Calculated properties

When Nb3 Ni1 Pd2 Ti6 (space group #65) (shear strain of +2.25% between the [100] and [001] directions) is calculated with DFT (PBEsol), the lowest zone-centre optic mode frequency (negative when imaginary) is 82.10 cm-1.
We ran vdW-DF3-opt2 on V3 Zn1 (space group #223) and found that its density of electronic states g(E) within roughly 0.2 eV on either side of the Fermi level is 1.862 states/eV per atom, its isotropic shear modulus μ (Hill approximation) is 38.94 GPa, its Young's modulus (Voigt–Reuss–Hill average) is 108.8 GPa, its C11 is 273.7 GPa, its C12 is 128.8 GPa and its C44 is 25.02 GPa.
We ran HSE06 hybrid DFT on SrCaNi2Si2 (space group P4mm) and found that its density of electronic states g(E) within roughly 0.4 eV on either side of the Fermi level is 0.515 states/eV per atom and its highest Γ-point phonon frequency of the simulation cell is 317.4 cm-1.
We ran SevenNet-0 (machine-learned potential) on Cl1 F2 I1 K2 (space group #107) and found that its V/N is 25.9 Å^3/atom.